r2SCAN meta-GGA gives Lu6Al2N in Fm-3m a density of 9.314 g/cm³, a mean nearest-neighbor separation of 2.510 Å, an a-axis lattice constant of 9.272 Å and a mean Lu NN distance of 2.290 Å.
HSE06 hybrid DFT predicts that ordered NaInAs0.5P0.5 in P-1 has a density of 4.037 g/cm³, a mean nearest-neighbor separation of 2.733 Å, an a-axis lattice constant of 5.578 Å, a unit cell dimension b of 8.124 Å, a lattice parameter c of 8.446 Å and an average distance from P to its 7 nearest neighbors of 2.868 Å.
r2SCAN meta-GGA predicts that Mg4MoW3N8 in Imm2 has a density of 9.174 g/cm³, a mean nearest-neighbor separation of 2.128 Å, an a-axis lattice constant of 2.913 Å, a unit cell dimension b of 21.10 Å, a lattice parameter c of 5.046 Å and an average distance from Mo to its 6 nearest neighbors of 2.130 Å.
HSE06+D3 gives As4SeS3Br4 in Cm a density of 3.974 g/cm³, a mean nearest-neighbor separation of 2.397 Å, an a-axis lattice constant of 12.44 Å, a unit cell dimension b of 7.614 Å, a lattice parameter c of 9.339 Å and a β (conventional cell) of 131.3 degrees.
r2SCAN meta-GGA gives Hf8Co4CuRh3 in I4/mmm a density of 12.85 g/cm³, a mean nearest-neighbor separation of 2.759 Å, an a-axis lattice constant of 6.429 Å, a lattice parameter c of 12.73 Å, an average distance from Rh to its 14 nearest neighbors of 2.973 Å and an average distance from Cu to its 14 nearest neighbors of 2.967 Å.
r2SCAN+rVV10 predicts that B4P3N in Imm2 has a density of 2.136 g/cm³, a mean nearest-neighbor separation of 1.638 Å, an a-axis lattice constant of 6.087 Å, a unit cell dimension b of 7.333 Å, a lattice parameter c of 5.232 Å and an average distance from N to its 3 nearest neighbors of 1.479 Å.
r2SCAN meta-GGA gives CoRh2Se4 in Fd-3m a density of 7.465 g/cm³, a mean nearest-neighbor separation of 2.317 Å, an a-axis lattice constant of 10.11 Å and an average distance from Se to its 4 nearest neighbors of 2.433 Å.
r2SCAN meta-GGA predicts that Hf2Zr2S3O3 in Cm has a density of 7.156 g/cm³, a mean nearest-neighbor separation of 2.277 Å, an a-axis lattice constant of 5.898 Å, a unit cell dimension b of 9.883 Å, a lattice parameter c of 5.791 Å and a β (conventional cell) of 110.0 degrees.
r2SCAN meta-GGA predicts that Ti3VO6 in R3 has a density of 4.655 g/cm³, a mean nearest-neighbor separation of 1.984 Å, an a-axis lattice constant of 5.073 Å, a lattice parameter c of 13.95 Å, an average distance from V to its 6 nearest neighbors of 2.076 Å and an average distance from Ti to its 6 nearest neighbors of 2.029 Å.
r2SCAN meta-GGA gives Ba3AgAu3In2 in Cm a density of 8.349 g/cm³, a mean nearest-neighbor separation of 3.023 Å, an a-axis lattice constant of 12.25 Å, a unit cell dimension b of 4.891 Å, a lattice parameter c of 9.599 Å and a β (conventional cell) of 112.1 degrees.
HSE06 hybrid DFT predicts that Lu2Sc2InN5 in C2 has a density of 8.306 g/cm³, a mean nearest-neighbor separation of 2.280 Å, an a-axis lattice constant of 5.661 Å, a unit cell dimension b of 16.46 Å, a lattice parameter c of 5.686 Å and a β (conventional cell) of 109.5 degrees.
r2SCAN meta-GGA predicts that Ca3ScCu3Au in I4/mmm has a density of 5.400 g/cm³, a mean nearest-neighbor separation of 2.965 Å, an a-axis lattice constant of 4.913 Å, a lattice parameter c of 28.18 Å, an average distance from Au to its 8 nearest neighbors of 2.966 Å and an average distance from Cu to its 8 nearest neighbors of 3.020 Å.
DFT (PBEsol) gives CsMnBr3 in P63/mmc (remark: not the ground state) a density of 4.503 g/cm³, a mean nearest-neighbor separation of 2.877 Å, an a-axis lattice constant of 7.543 Å, a lattice parameter c of 6.399 Å and an average distance from Cs to its 12 nearest neighbors of 3.838 Å. When CsMnBr3 (P63/mmc) is measured, the density is 4.34 g/cm³ (CsNiCl3 type, X-ray density) and a = 7.609 Å (CsNiCl3 type).
r2SCAN meta-GGA gives La3NiAl3Ge2 in P-62m a density of 5.816 g/cm³, a mean nearest-neighbor separation of 2.825 Å, an a-axis lattice constant of 7.277 Å, a lattice parameter c of 4.367 Å and an average distance from La to its 11 nearest neighbors of 3.255 Å.
DFT (PBEsol) gives CaRhFeAsP in C2 a density of 6.401 g/cm³, a mean nearest-neighbor separation of 2.453 Å, an average distance from P to its 5 nearest neighbors of 2.332 Å and an average distance from As to its 5 nearest neighbors of 2.439 Å.
HSE06 hybrid DFT predicts that BeCd3Te2Se2 in Cmm2 has a density of 5.540 g/cm³, a mean nearest-neighbor separation of 2.485 Å, an a-axis lattice constant of 8.575 Å, a unit cell dimension b of 8.723 Å, a lattice parameter c of 6.087 Å and a mean Se NN distance of 2.278 Å.